{"formula": "Sc4Ni2PtAu", "sg": "R-3m", "xc": "r2SCAN meta-GGA", "colour CIELAB (L*)": 68, "colour CIELAB (a*)": 1, "colour CIELAB (b*)": 9, "colour CIELAB (C*)": 9}
{"formula": "tetragonal Pt5InSn intermetallic", "sg": "P4/mmm, no. 123", "xc": "r2SCAN meta-GGA", "colour CIELAB (L*)": 84, "colour CIELAB (a*)": -3, "colour CIELAB (b*)": -1, "colour CIELAB (C*)": 3}
{"formula": "orthorhombic lanthanum cerium vanadium nitride LaCeVN4", "sg": "Cmcm, no. 63", "xc": "r2SCAN meta-GGA", "colour CIELAB (L*)": 69, "colour CIELAB (a*)": 2, "colour CIELAB (b*)": 1, "colour CIELAB (C*)": 2}
{"formula": "tetragonal CaCo2SiB", "sg": "I4mm, no. 107", "xc": "r2SCAN meta-GGA", "colour CIELAB (L*)": 69, "colour CIELAB (a*)": 5, "colour CIELAB (b*)": 3, "colour CIELAB (C*)": 6}
{"formula": "cubic tantalum iridium aluminum carbide Ta3IrAl2C", "sg": "Fd-3m, no. 227", "xc": "r2SCAN meta-GGA", "colour CIELAB (L*)": 77, "colour CIELAB (a*)": 4, "colour CIELAB (b*)": 0.00, "colour CIELAB (C*)": 4}
{"formula": "monoclinic Hf3Au4Al2 intermetallic", "sg": "C2/m, no. 12", "xc": "r2SCAN meta-GGA", "colour CIELAB (L*)": 79, "colour CIELAB (a*)": 0.00, "colour CIELAB (b*)": 4, "colour CIELAB (C*)": 4}
{"formula": "monoclinic Sr2Pd2In intermetallic", "sg": "C2/c, no. 15", "xc": "r2SCAN meta-GGA", "colour CIELAB (L*)": 81, "colour CIELAB (a*)": 0.00, "colour CIELAB (b*)": 10, "colour CIELAB (C*)": 10}
{"formula": "La2Zn2N3", "sg": "C2/m", "xc": "r2SCAN meta-GGA", "colour CIELAB (L*)": 58, "colour CIELAB (a*)": -3, "colour CIELAB (b*)": -4, "colour CIELAB (C*)": 5}
{"formula": "tetragonal iron nickel germanide FeNi9Ge2", "sg": "P4/mmm, no. 123", "xc": "r2SCAN meta-GGA", "colour CIELAB (L*)": 86, "colour CIELAB (a*)": 0.00, "colour CIELAB (b*)": 5, "colour CIELAB (C*)": 5}
{"formula": "tetragonal Y2Ru5Al9 intermetallic", "sg": "I4/mmm, no. 139", "xc": "r2SCAN meta-GGA", "colour CIELAB (L*)": 75, "colour CIELAB (a*)": 1, "colour CIELAB (b*)": 4, "colour CIELAB (C*)": 4}
{"formula": "monoclinic barium palladium zinc germanide Ba2Pd6ZnGe", "sg": "C2/m, no. 12", "xc": "r2SCAN meta-GGA", "colour CIELAB (L*)": 77, "colour CIELAB (a*)": 0.00, "colour CIELAB (b*)": -2, "colour CIELAB (C*)": 2}
{"formula": "rhombohedral NiPdPt2 intermetallic", "sg": "R-3m, no. 166", "xc": "r2SCAN meta-GGA", "colour CIELAB (L*)": 86, "colour CIELAB (a*)": 0.00, "colour CIELAB (b*)": 3, "colour CIELAB (C*)": 3}